Simulation summary

[HSE06 on r2SCAN geometries] Si (Fd3̄m, #227), V interstitial at the perfect screw (0°) dislocation, Burgers vector 1/2⟨110⟩, line along ⟨110⟩, core structure: glide set, reconstructed with a double period, one defect per 15.4 Å of line (remark: not checked against measurements): most stable charge state (at the core, Fermi level at mid-gap) = 1 e, most stable charge state (in the bulk, Fermi level at mid-gap) = 1 e, transition level above the bulk valence band (+1/0, at the core) = 0.67 eV, transition level above the bulk valence band (+2/+1, in the bulk) = 0.44 eV, transition level above the bulk valence band (+1/0, in the bulk) = 1.00 eV
[DD-r2SCAN] wurtzite AlN (P63mc), W on Al's site, net spin 2 μB at charge +1 and 3 μB at charge 0 (remark: the spin is unsure; such values missed their lab check): emission width at 0 K (hole capture at charge 0) = 0.50 eV
[ωB97M-V//r2SCAN+rVV10 with a CCSD(T) cluster correction] alpha-cristobalite SiO₂ (101) surface bearing 4.9 F per square nanometre, ligand transfer F* + CF3COOH → CF3COO* + HF, which hands CF3COO to a top Si atom (originally bonded to 3 O and 1 F), 1.63 nm² supercell (remark: not checked against measurements): adsorption energy before reaction (negative if bound) = -0.50 eV, reaction energy (from the separated reactants to the separated products) = 0.51 eV, reaction energy (from the separated reactants to the adsorbed products, before desorption) = 0.71 eV, desorption energy of the gaseous product = -0.21 eV
[harmonic transition-state theory on optB88-vdW//rev-vdW-DF2] N₂O* → NO* + N* on Ru(0001) at an hfac precoverage of 1.3 nm⁻², 1.59 nm² cell, hfac: hexafluoroacetylacetonate (remark: the same calculation in rev-vdW-DF2 missed its lab check on clean surfaces' barriers): log10 of the forward rate constant in s⁻¹ (200 °C) = 12.0, log10 of the forward rate constant in s⁻¹ (300 °C) = 12.2, log10 of the forward rate constant in s⁻¹ (400 °C) = 12.3, log10 of the backward rate constant in s⁻¹ (300 °C, per site at unit coverages) = -8.0, log10 of the reaction probability per collision from the gas (300 °C, if the layer doesn't block it) = 0.0
[ωB97X-D3(BJ) (ωB97X-V for some structures)] gas-phase oxidative addition Ru(PhEt) + Cl2 → Ru(PhEt)Cl2, PhEt: ethylbenzene: reaction entropy at 298 K and 1 bar = -162.1 J/(mol K), zero-point contribution to the reaction enthalpy = 12.4 kJ/mol
[DD-PBE0 on HSE06 geometries] monoclinic HfO₂ (P2₁/c, #14), complex of a C-on-O substitution and a Mg-on-Hf substitution, charge +1, spin 1/2, on the O site with 3 Hf at a mean 2.08 Å, about C1 symmetry, nucleus: O with 1 C at 1.41 Å, 2 Hf at 2.22 to 2.42 Å and 1 Mg at 2.34 Å, 1.41 Å from the atom with the most spin: isotropic ¹⁷O hyperfine coupling a = -20.4 MHz, axial ¹⁷O hyperfine coupling b (A∥ = a + 2b) = -21.0 MHz, quadrupole coupling eQVzz/h of ¹⁷O = -7.78 MHz, net spin on the atom (in its Voronoi cell) = 0.117 electrons
[optB88-vdW//rev-vdW-DF2] reaction Al(C2H5)(Cp)* → Al(Cp)* + C2H5* on Al/Cu-terminated θ-CuAl2(101) (remark: the same calculation in rev-vdW-DF2 missed its lab check): activation barrier from the adsorbed reactant = 0.58 eV
[HISS] an O vacancy in amorphous In-Zn oxide (In:Zn = 5:1), 174-atom sample no. 2 (remark: a learned potential made the glass; not checked against measurements): transition level below conduction band (+2/0, between each charge's most stable site) = -0.17 eV
[transition-state theory on rev-vdW-DF2//r2SCAN+rVV10] Si(001)-(2×1):H surface with SB steps of the rebonded type, bare only at the reaction site, reaction CH3* + H* → CH4(g) (recombinative desorption) at two neighbouring rebonded atoms at a step's foot (Si-CH3 and Ge-H), 4.73 nm² supercell (remark: r2SCAN+rVV10 missed its lab check on barriers; a state with two lone dangling bonds may have a lower, spin-polarized form): log10 of the rate constant of crossing the barrier in s⁻¹ (400 °C) = -4.8, log10 of the rate constant of crossing the barrier in s⁻¹ (600 °C) = -0.6, log10 of the rate constant of crossing the barrier in s⁻¹ (800 °C) = 2.0, log10 of the rate constant of crossing the barrier in s⁻¹ (1000 °C) = 3.8
[r2SCAN + T-matrix and Boltzmann transport] 3C-SiC, Pt-on-Si substitution, defect charge +1, spin moment 1 μB, 1×10²⁰ defects per cm³, phonon-electron scattering not included (remark: this method missed its lab check on dopants that give free carriers; the defect's scattering is probably a little low; leaves out scattering by the defect's spin or reorientation; rough, as its electronic state depends on the k-points; sensitive to a small gap between the defect's levels): mean phonon-defect scattering rate (2 THz) = 1200 ns⁻¹, mean phonon-defect scattering rate (3 THz) = 680 ns⁻¹, mean phonon-defect scattering rate (4 THz) = 630 ns⁻¹, mean phonon-defect scattering rate (6 THz) = 250 ns⁻¹, mean phonon-defect scattering rate (8 THz) = 140 ns⁻¹, mean phonon-defect scattering rate (12 THz) = 100 ns⁻¹
[r2SCAN+rVV10//rev-vdW-DF2] surface reaction CHC(O)CHCC* + O* ⟶ CCCHC(C)O* + OH* on the Rh(100) slab (remark: not checked against measurements): reaction energy (each species adsorbed separately) = 0.02 eV
[DFT-PBEsol] tetragonal P42/nmc Hf₀.₅Zr₀.₅O₂ co-doped with La on 6.25% of cation sites and H on 3.12% of anion sites, fully relaxed Hf₁₅Zr₁₅La₂O₆₂H₂ supercell, one special quasi-random structure (remark: not checked against measurements): mean optical permittivity = 5.38